Simulation summary

Compound & Space group & Case & Functional & Result \\
\hline
Hf3SnSe7Te & P3m1, trigonal & - & rev-vdW-DF2 & formation energy -1.04 eV/atom \\
YScAlIn3Te6 & C2, monoclinic & C2 ordering, 47% unlike pairs & r2SCAN & energy relative to the C2 order with 40% unlike pairs 7.264 meV/atom \\
CdSnGePAs & P1, triclinic & - & SOGGA & formation energy 0.00 eV/atom \\
Sc2TaFe2 & Cmmm, orthorhombic & - & BEEF-vdW & density of states within about 0.2 eV of the Fermi level 0.649 states/eV per atom \\